| compound | space group | system | functional | remark | vacancy–solute binding energy, positive for attraction [eV] |
|---|---|---|---|---|---|
| Ru2Al3 | No. 139 | Pd diffusion via vacancies, substitutional on the Ru site, paired with V_Ru | r2SCAN | not checked against measurements | 0.19 |
| CoSi2 | No. 225 | Sb diffusion via vacancies, substitutional on the Si site, paired with V_Si | RPBE on r2SCAN geometries | not checked against measurements | 0.34 |